First-principles data

When a C atom (in C13H17HfO; bonded to 3 C and Hf; one of 2 alike) of reacted Hf(MeCp)2Me(OMe) (split into C13H17ClHfO (with Cl from the slab, with no bond to the surface) and CH3 (on Si)) on Si(100)-(2×1), with one Cl on each dimer atom (coverage 0.42 per nm²) is calculated with r2SCAN+rVV10 (remark: other products may be lower), the shortest C–C bond length is 1.42 Å, the longest C–C bond is 1.49 Å, the d(C–Hf) is 2.53 Å and the vertical distance above the highest heavy atom of the adsorbate-free surface is 4.4 Å.